Simulation summary

| crystal | space group | case | theory | result |
|---|---|---|---|---|
| Zr2FeIr2CoAl2 | P-4m2 | uniaxial strain ∥ [001]: +0.5% | PBEsol+DMFT | largest paramagnetic-state d-shell local moment at long times 0.607 Bohr magnetons; highest instantaneous on-site magnetic moment of the d electrons 1.698 Bohr magnetons; QP mass enhancement 1.880 |
| Sr2CaRuO6 | I4/m | -2.4% biaxial strain in the (001) plane | PBEsol+DMFT | largest paramagnetic-state d-shell local moment at long times 1.438 Bohr magnetons; highest instantaneous on-site magnetic moment of the d electrons 2.084 Bohr magnetons |
| FeCo2Pt5 | Cm | - | PBEsol+DMFT | largest paramagnetic-state d-shell local moment at long times 2.813 Bohr magnetons; highest instantaneous on-site magnetic moment of the d electrons 2.979 Bohr magnetons |
| intermetallic MnNi2Ga3 | P4/mmm | cell parameters taken from MnNi2Al3 | PBEsol+DMFT | largest paramagnetic-state d-shell local moment at long times 2.773 Bohr magnetons; highest instantaneous on-site magnetic moment of the d electrons 3.133 Bohr magnetons |